First-principles data

Compound & Case & Theory & Remark & Energy of the transition state relative to the neutral passivated site alone [eV] & Energy of the final state relative to the neutral passivated site alone [eV] \\
\hline
undercoordinated As with two Ga neighbours and one As neighbour near the Al$_2$O$_3$/GaAs(001) interface with an As-terminated GaAs & 1.6 Å into the GaAs from interface 2, the lower As-terminated (001) face of GaAs against Al2O3, total charge 0, reaction: As-H → H in one of that atom's back bonds & RPBE & one path at one site in one model; the bonds that change differ from those named; not checked against measurements & 0.66 & -0.32 \\
threefold-coordinated As with a dangling bond, bonded to one As, one Ga and one In, near the interface of Al$_2$O$_3$ on the As-terminated In$_{0.5}$Ga$_{0.5}$As(001) surface & 1.4 Å into the In0.5Ga0.5As from interface 2, the lower As-terminated (001) face of In0.5Ga0.5As against Al2O3, total charge 0, reaction: As-H → H in one of that atom's back bonds & RPBE & one path at one site in one model; the bonds that change differ from those named; not checked against measurements & 0.71 & -0.51 \\